DFT results

r2SCAN+rVV10 shifted to the HSE06 gap predicts that AcMg3P3 [R-3] has a calculated blueshift of the absorption onset from the bandgap of 0.43 eV, an absorption threshold for vertical transitions at α = 10 μm⁻¹ of 2.68 eV, an α at 589 nm (direct transitions only) of 0.00 per μm and an ideal PCE at 0.5 μm absorber thickness (direct transitions only) of 11.2 %. r2SCAN+U shifted to the HSE06 gap gives NaAg2UCl8 [P-1] a calculated blueshift of the absorption onset from the bandgap of 0.01 eV, an absorption threshold for vertical transitions at α = 10 μm⁻¹ of 2.95 eV and an ideal PCE at 0.5 μm absorber thickness (direct transitions only) of 23.1 %. r2SCAN+rVV10 shifted to the HSE06 gap predicts that K2PmScSe4 [P2/m] (remark: 4f levels left out) has a calculated blueshift of the absorption onset from the bandgap of 0.72 eV, an absorption threshold for vertical transitions at α = 10 μm⁻¹ of 3.23 eV, an α at 589 nm (direct transitions only) of 0.00 per μm and an ideal PCE at 0.5 μm absorber thickness (direct transitions only) of 3.4 %. r2SCAN+rVV10 shifted to the HSE06 gap gives Na3Er2TmTe6 [C2/m] (remark: 4f levels left out) a calculated blueshift of the absorption onset from the bandgap of 1.17 eV, an absorption threshold for vertical transitions at α = 10 μm⁻¹ of 3.07 eV, an α at 589 nm (direct transitions only) of 0.00 per μm and an ideal PCE at 0.5 μm absorber thickness (direct transitions only) of 2.6 %. r2SCAN+rVV10 shifted to the HSE06 gap gives MgCd2Te3 [Cc] a calculated blueshift of the absorption onset from the bandgap of 0.03 eV, an absorption threshold for vertical transitions at α = 10 μm⁻¹ of 3.20 eV, an α at 589 nm (direct transitions only) of 0.00 per μm and an ideal PCE at 0.5 μm absorber thickness (direct transitions only) of 18.3 %. r2SCAN shifted to the HSE06 gap + SOC gives TlHgPF6 [Cm] a calculated blueshift of the absorption onset from the bandgap of 0.89 eV, an absorption threshold for vertical transitions at α = 10 μm⁻¹ of 3.41 eV, an α at 589 nm (direct transitions only) of 0.00 per μm and an ideal PCE at 0.5 μm absorber thickness (direct transitions only) of 1.3 %. r2SCAN+rVV10 shifted to the HSE06 gap predicts that CsTlSnCl4 [I4mm] has a calculated blueshift of the absorption onset from the bandgap of 0.00 eV, an absorption threshold for vertical transitions at α = 10 μm⁻¹ of 2.33 eV, an α at 589 nm (direct transitions only) of 0.00 per μm and an ideal PCE at 0.5 μm absorber thickness (direct transitions only) of 18.0 %. r2SCAN+rVV10 shifted to the HSE06 gap gives Ag14Sn2Te9 [P-1] a calculated blueshift of the absorption onset from the bandgap of 0.19 eV, an absorption threshold for vertical transitions at α = 10 μm⁻¹ of 1.45 eV, an α at 589 nm (direct transitions only) of 36 per μm and an ideal PCE at 0.5 μm absorber thickness (direct transitions only) of 23.2 %. r2SCAN shifted to the HSE06 gap predicts that Sr3Al2P4 [C2/c] has a calculated blueshift of the absorption onset from the bandgap of 0.59 eV, an absorption threshold for vertical transitions at α = 10 μm⁻¹ of 2.86 eV, an α at 589 nm (direct transitions only) of 0.030 per μm and an ideal PCE at 0.5 μm absorber thickness (direct transitions only) of 10.7 %. r2SCAN shifted to the HSE06 gap gives Ba4RhSbO8 [Cmmm] a calculated blueshift of the absorption onset from the bandgap of 2.13 eV, an absorption threshold for vertical transitions at α = 10 μm⁻¹ of 4.45 eV, an α at 589 nm (direct transitions only) of 0.00 per μm and an ideal PCE at 0.5 μm absorber thickness (direct transitions only) of 2.4 %. r2SCAN+rVV10 shifted to the HSE06 gap gives Rb3Mg2NpSe6 [C2/m] a calculated blueshift of the absorption onset from the bandgap of 0.32 eV, an absorption threshold for vertical transitions at α = 10 μm⁻¹ of 2.01 eV, an α at 589 nm (direct transitions only) of 17 per μm and an ideal PCE at 0.5 μm absorber thickness (direct transitions only) of 23.3 %. r2SCAN shifted to the HSE06 gap gives PmSm4N5 [I4] (remark: 4f levels left out) a calculated blueshift of the absorption onset from the bandgap of 0.21 eV, an absorption threshold for vertical transitions at α = 10 μm⁻¹ of 0.99 eV, an α at 589 nm (direct transitions only) of 24 per μm and an ideal PCE at 0.5 μm absorber thickness (direct transitions only) of 18.2 %. r2SCAN shifted to the HSE06 gap predicts that Mg3N2 [R-3c] has a calculated blueshift of the absorption onset from the bandgap of 0.06 eV, an absorption threshold for vertical transitions at α = 10 μm⁻¹ of 3.34 eV, an α at 589 nm (direct transitions only) of 0.00 per μm and an ideal PCE at 0.5 μm absorber thickness (direct transitions only) of 14.3 %. r2SCAN+rVV10 shifted to the HSE06 gap gives C12H10BrCuN6 [P-1] a calculated blueshift of the absorption onset from the bandgap of 0.08 eV, an absorption threshold for vertical transitions at α = 10 μm⁻¹ of 2.78 eV, an α at 589 nm (direct transitions only) of 0.00 per μm and an ideal PCE at 0.5 μm absorber thickness (direct transitions only) of 12.0 %. r2SCAN+U shifted to the HSE06 gap gives AcCoIrO6 [P312] a calculated blueshift of the absorption onset from the bandgap of 0.30 eV, an absorption threshold for vertical transitions at α = 10 μm⁻¹ of 2.21 eV, an α at 589 nm (direct transitions only) of 0.78 per μm and an ideal PCE at 0.5 μm absorber thickness (direct transitions only) of 18.3 %. r2SCAN shifted to the HSE06 gap gives La3IrO7 [Cmcm] a calculated blueshift of the absorption onset from the bandgap of 0.02 eV, an absorption threshold for vertical transitions at α = 10 μm⁻¹ of 2.17 eV, an α at 589 nm (direct transitions only) of 1.8 per μm and an ideal PCE at 0.5 μm absorber thickness (direct transitions only) of 28.5 %. r2SCAN+rVV10 shifted to the HSE06 gap gives PuSe2I2 [P-1] a calculated blueshift of the absorption onset from the bandgap of 0.12 eV, an absorption threshold for vertical transitions at α = 10 μm⁻¹ of 1.21 eV, an α at 589 nm (direct transitions only) of 13 per μm and an ideal PCE at 0.5 μm absorber thickness (direct transitions only) of 25.7 %. r2SCAN shifted to the HSE06 gap + SOC gives RbPbBr2Cl [I4/mcm] a calculated blueshift of the absorption onset from the bandgap of 0.10 eV, an absorption threshold for vertical transitions at α = 10 μm⁻¹ of 2.92 eV, an α at 589 nm (direct transitions only) of 2.1 per μm and an ideal PCE at 0.5 μm absorber thickness (direct transitions only) of 24.7 %. r2SCAN+rVV10 shifted to the HSE06 gap predicts that Rb2SnAs2 [Ibam] has a calculated blueshift of the absorption onset from the bandgap of 0.38 eV, an absorption threshold for vertical transitions at α = 10 μm⁻¹ of 2.29 eV, an α at 589 nm (direct transitions only) of 4.0 per μm and an ideal PCE at 0.5 μm absorber thickness (direct transitions only) of 18.2 %. r2SCAN+rVV10 shifted to the HSE06 gap gives CaAgBr4 [P21/c] a calculated blueshift of the absorption onset from the bandgap of 0.06 eV, an absorption threshold for vertical transitions at α = 10 μm⁻¹ of 1.28 eV, an α at 589 nm (direct transitions only) of 9.3 per μm and an ideal PCE at 0.5 μm absorber thickness (direct transitions only) of 29.0 %. r2SCAN shifted to the HSE06 gap predicts that Ca5Mo2N7 [P-1] has a calculated blueshift of the absorption onset from the bandgap of 0.12 eV, an absorption threshold for vertical transitions at α = 10 μm⁻¹ of 3.71 eV, an α at 589 nm (direct transitions only) of 0.00 per μm and an ideal PCE at 0.5 μm absorber thickness (direct transitions only) of 14.4 %. r2SCAN+rVV10 shifted to the HSE06 gap predicts that Sr2CdAsP [Cmc21] has a calculated blueshift of the absorption onset from the bandgap of 0.18 eV, an absorption threshold for vertical transitions at α = 10 μm⁻¹ of 2.44 eV, an α at 589 nm (direct transitions only) of 3.9 per μm and an ideal PCE at 0.5 μm absorber thickness (direct transitions only) of 26.1 %. r2SCAN+rVV10 shifted to the HSE06 gap predicts that Sn2OF2 [P21/m] has a calculated blueshift of the absorption onset from the bandgap of 1.41 eV, an absorption threshold for vertical transitions at α = 10 μm⁻¹ of 3.64 eV, an α at 589 nm (direct transitions only) of 0.00 per μm and an ideal PCE at 0.5 μm absorber thickness (direct transitions only) of 0.6 %. r2SCAN+U shifted to the HSE06 gap gives NiAlTeO6 [P42nm] a calculated blueshift of the absorption onset from the bandgap of 0.06 eV, an absorption threshold for vertical transitions at α = 10 μm⁻¹ of 2.79 eV, an α at 589 nm (direct transitions only) of 0.00 per μm and an ideal PCE at 0.5 μm absorber thickness (direct transitions only) of 17.9 %. r2SCAN shifted to the HSE06 gap predicts that SmTbEr2N4 [P2/m] (remark: 4f levels left out) has a calculated blueshift of the absorption onset from the bandgap of 0.29 eV, an absorption threshold for vertical transitions at α = 10 μm⁻¹ of 1.24 eV, an α at 589 nm (direct transitions only) of 22 per μm and an ideal PCE at 0.5 μm absorber thickness (direct transitions only) of 21.4 %. r2SCAN+rVV10 shifted to the HSE06 gap predicts that La2PdSe3 [Pnma] has a calculated blueshift of the absorption onset from the bandgap of 0.27 eV, an absorption threshold for vertical transitions at α = 10 μm⁻¹ of 2.19 eV, an α at 589 nm (direct transitions only) of 9.8 per μm and an ideal PCE at 0.5 μm absorber thickness (direct transitions only) of 21.6 %. r2SCAN shifted to the HSE06 gap gives NaMnSeS [Pmmn] a calculated blueshift of the absorption onset from the bandgap of 0.62 eV, an absorption threshold for vertical transitions at α = 10 μm⁻¹ of 2.07 eV and an ideal PCE at 0.5 μm absorber thickness (direct transitions only) of 16.0 %. r2SCAN+rVV10 shifted to the HSE06 gap gives CdInAlTeSe3 [P1] a calculated blueshift of the absorption onset from the bandgap of 0.13 eV, an absorption threshold for vertical transitions at α = 10 μm⁻¹ of 3.01 eV, an α at 589 nm (direct transitions only) of 0.00 per μm and an ideal PCE at 0.5 μm absorber thickness (direct transitions only) of 16.6 %. r2SCAN shifted to the HSE06 gap predicts that stannite Ag2ZnSnS4 has a calculated blueshift of the absorption onset from the bandgap of 0.02 eV, an absorption threshold for vertical transitions at α = 10 μm⁻¹ of 2.54 eV, an α at 589 nm (direct transitions only) of 5.5 per μm and an ideal PCE at 0.5 μm absorber thickness (direct transitions only) of 31.9 %. r2SCAN shifted to the HSE06 gap predicts that CaBePH [P3m1] has a calculated blueshift of the absorption onset from the bandgap of 1.32 eV, an absorption threshold for vertical transitions at α = 10 μm⁻¹ of 3.35 eV, an α at 589 nm (direct transitions only) of 0.00 per μm and an ideal PCE at 0.5 μm absorber thickness (direct transitions only) of 1.7 %. r2SCAN shifted to the HSE06 gap + SOC predicts that Pb2HgO2IBr [Cm] has a calculated blueshift of the absorption onset from the bandgap of 0.47 eV, an absorption threshold for vertical transitions at α = 10 μm⁻¹ of 3.37 eV, an α at 589 nm (direct transitions only) of 0.00 per μm and an ideal PCE at 0.5 μm absorber thickness (direct transitions only) of 3.9 %. r2SCAN+rVV10 shifted to the HSE06 gap predicts that AgHg2InBr4 [P1] has a calculated blueshift of the absorption onset from the bandgap of 0.04 eV, an absorption threshold for vertical transitions at α = 10 μm⁻¹ of 2.23 eV, an α at 589 nm (direct transitions only) of 8.8 per μm and an ideal PCE at 0.5 μm absorber thickness (direct transitions only) of 30.2 %.